DFT results

LuFrO2 (R-3m) / r2SCAN+rVV10 / bulk modulus 95 GPa
PdCd7Hg8O16 (P-1) / HSE06 / density 8.68 g/cm³ / energy above competing phases 27 meV/atom
MoV3CrScO9 (P-3) / HSE06 / calculated least direct gap 2.13 eV / density 5.18 g/cm³ / energy above competing phases 39 meV/atom
LiCs2Ge3As (P2_13) / HSE06 / net magnetic moment 0.00 μB per atom
Al2Fe3Si4 (Cmcm), neutral aluminum monovacancy, under aluminum-rich conditions / r²SCAN / formation energy 1.21 eV
AlNbN2 (P63/mmc) / r²SCAN / density 6.50 g/cm³ / energy above competing phases 89 meV/atom / cohesive energy 6.30 eV/atom
niccolite (nickel monoarsenide) / r²SCAN / density 7.87 g/cm³ / cohesive energy 4.05 eV/atom / states at Fermi level 0.464 per eV per atom [observed: density 7.78 g/cm³]
Ga2Mg3BaGe2O10Cl2 (P-1) / r²SCAN / formation energy -2.42 eV per atom